DFT results

With SevenNet-0 (machine-learned potential), we obtain for orthorhombic niobium pentoxide (Nb₂O₅) in Pmm2 (+0.5% (010) biaxial strain) an energy difference ΔE with respect to the unstrained lattice of 0.907 meV per atom and a direction-averaged in-plane stress σip (positive for tension) of 2.228 GPa.
With GFN1-xTB (tight binding), we obtain for white tin (tin) (under biaxial strain of +1% in the (110) plane, other dimensions fixed) an energy difference ΔE with respect to the unstrained lattice of 3.325 meV per atom and a direction-averaged in-plane stress σip (positive for tension) of 2.360 GPa.
With PET-OMAD-S (machine-learned potential), we obtain for cubic RbSrLaTeO₆ in F4̄3m (-0.8% (111) biaxial strain) (remark: doubtful: the cells may differ in a second way, such as a distortion that only some of them made, so their differences needn't come from the stated change) an energy difference ΔE with respect to the unstrained lattice of -18.97 meV per atom and a direction-averaged in-plane stress σip (positive for tension) of 2.525 GPa.
With Stillinger-Weber (force field), we obtain for Cd8SSeTe6 in Pmm2 (-1% biaxial strain in the (100) plane) an energy difference ΔE with respect to the unstrained lattice of 1.708 meV per atom and a direction-averaged in-plane stress σip (positive for tension) of -0.850 GPa.
Calculations on Cs2Sn2Cl3Br3 in P-4m2 (+1.2% uniaxial strain along [100]) with PBE yield an energy difference ΔE with respect to the unstrained lattice of 0.648 meV per atom and a uniaxial stress (+ tensile, − compressive) of 0.490 GPa.
Calculations on monoclinic In₃Ga₃N₄Sb₂ in Cm (+3% (100) biaxial strain) with MACE-MPA-0 (machine-learned potential) yield an energy difference ΔE with respect to the unstrained lattice of 8.509 meV per atom and a direction-averaged in-plane stress σip (positive for tension) of 2.198 GPa.
Calculations on trigonal TaWN₂ in P3m1 (+2% (112̄0) biaxial strain) with PET-OMat-S (machine-learned potential) yield an energy difference ΔE with respect to the unstrained lattice of 10.57 meV per atom and a direction-averaged in-plane stress σip (positive for tension) of 6.804 GPa.
With PET-OMAD-S (machine-learned potential), we obtain for tetragonal Zr₁₀CrSb₅ in I422 (uniaxial strain ∥ [110]: +1%) an energy difference ΔE with respect to the unstrained lattice of 1.041 meV per atom and a uniaxial stress (+ tensile, − compressive) of 1.553 GPa.